First-principles data

According to PET-OMat-S (machine-learned potential), Fe<sub>2</sub>InCu<sub>3</sub>S<sub>6</sub> (#5) (remark: not the ground state) has a formation energy of -0.35 eV/atom. At the r²SCAN+SOC level, Ga<sub>2</sub>MgSeSTe<sub>2</sub> (#1) shows a formation energy of -0.78 eV/atom. According to r²SCAN-L, RhMo<sub>2</sub>S<sub>2</sub>Se<sub>4</sub> (#156) (remark: doubtful: it includes the strain energy of another functional's geometry) has a formation energy of -0.51 eV/atom. According to r2SCAN meta-GGA, ZnSrSbH (#156) has a formation energy of -0.75 eV/atom. According to DFT (PBEsol), LuLaZnSiO<sub>6</sub> (#146) has a formation energy of -2.90 eV/atom. At the RPA@r²SCAN level, IrRhZnGa (F-43m) shows a formation energy of -0.54 eV/atom. At the MACE-MPA-0 (machine-learned potential) level, BaB<sub>2</sub>ZrS<sub>3</sub>O<sub>3</sub> (#1) shows a formation energy of -2.05 eV/atom. At the HSE06 hybrid DFT level, CsScCdI6 (P312) shows a formation energy of -1.35 eV/atom. At the AM05 level, CsCdYF6 (P312) (remark: doubtful: it includes the strain energy of another functional's geometry) shows a formation energy of -3.12 eV/atom. At the HSE06 hybrid DFT level, InGaNBi (#6) (remark: doubtful: it includes the strain energy of another functional's geometry) shows a formation energy of 0.08 eV/atom. At the DFT-LDA level, In<sub>2</sub>Pd<sub>4</sub>YCa (#187) (remark: doubtful: it includes the strain energy of another functional's geometry) shows a formation energy of -0.76 eV/atom. According to r2SCAN meta-GGA, AlLiS<sub>2</sub> (#122) has a formation energy of -1.49 eV/atom. According to r2SCAN meta-GGA, SbGa<sub>3</sub>Se<sub>4</sub>TeS (#8) has a formation energy of -0.48 eV/atom. According to optB88-vdW, Al<sub>2</sub>InZr (#123) has a formation energy of -0.31 eV/atom. At the r²SCAN+D3(BJ) level, Fr2RhF5 (P4/mmm) shows a formation energy of -2.45 eV/atom. At the DFT (PBEsol) level, InZnZrHf (#139) shows a formation energy of -0.27 eV/atom. According to DFT-LDA, Ga<sub>2</sub>InTe<sub>2</sub>Se (#8) (remark: doubtful: it includes the strain energy of another functional's geometry) has a formation energy of -0.34 eV/atom. According to rSCAN, Sc3B4 (Immm) (remark: doubtful: it includes the strain energy of another functional's geometry) has a formation energy of -0.72 eV/atom. According to r²SCAN+SOC, chalcopyrite GaCuS<sub>2</sub> (#122) has a formation energy of -0.73 eV/atom. At the WC level, CuAgSr<sub>2</sub>S<sub>4</sub> (#12) (remark: doubtful: it includes the strain energy of another functional's geometry) shows a formation energy of -1.05 eV/atom. At the HSE06 hybrid DFT level, Zr<sub>4</sub>CN<sub>2</sub> (#139) shows a formation energy of -1.39 eV/atom. At the r2SCAN meta-GGA level, Cu<sub>2</sub>YLaO<sub>4</sub> (#164) (1 + 1 superlattice) shows a formation energy of -2.56 eV/atom. According to DFT-LDA, Zn2SeTe (P3m1) has a formation energy of -0.52 eV/atom. At the r2SCAN meta-GGA level, Mo3Al5 (Cmmm) shows a formation energy of -0.19 eV/atom. At the rSCAN level, Ir<sub>2</sub>Hf<sub>2</sub>Ca (#139) shows a formation energy of -0.87 eV/atom. According to vdW-DF, rhombohedral AlGaIn3N5 (R3m) (remark: doubtful: it includes the strain energy of another functional's geometry) has a formation energy of -0.31 eV/atom. According to DFT (PBEsol), SnInAlSrO<sub>6</sub> (#146) has a formation energy of -2.27 eV/atom. At the DFT (PBEsol) level, Ru<sub>3</sub>Sc<sub>2</sub>Hf (#123) shows a formation energy of -0.62 eV/atom. According to LDA+SOC, Be3ZnS3Se (P3m1) (remark: doubtful: it includes the strain energy of another functional's geometry) has a formation energy of -0.98 eV/atom. According to DFT (PBEsol), HfPdAgCd (F-43m) has a formation energy of -0.32 eV/atom. According to RPA@r²SCAN, AlZnZr<sub>2</sub> (#47) has a formation energy of -0.36 eV/atom. According to MS2, Ag10InSn (C2/m) (remark: doubtful: it includes the strain energy of another functional's geometry) has a formation energy of -0.04 eV/atom.